[r2SCAN meta-GGA] Tb6CrTe2 in P-62m, (21-30) surface: surface energy = 0.81 J/m^2
[GGA-PBEsol] orthorhombic Hf₂Co₂H in Cmce, (111) face: surface energy = 2.00 J/m^2
[r2SCAN meta-GGA] tetragonal Li₃Be₂(PO₄)F₄ in I4̄, (112) face: surface energy = 0.64 J/m^2
[r2SCAN meta-GGA] Na2HgO2 in I4/mmm, (110) surface: surface energy = 0.32 J/m^2
[r2SCAN meta-GGA] orthorhombic LiTa₃N₄ in Pmma, (001) face: surface energy = 2.39 J/m^2
[r2SCAN meta-GGA] monoclinic La₂Fe₃O₇ in P2₁, (102̄) face: surface energy = 0.80 J/m^2
[r2SCAN meta-GGA] orthorhombic HfTi₂O in Cmmm, (001) face: surface energy = 2.53 J/m^2
[r2SCAN meta-GGA] scheelite-type CaMoO₄ in I4₁/a, (101) face: surface energy = 0.67 J/m^2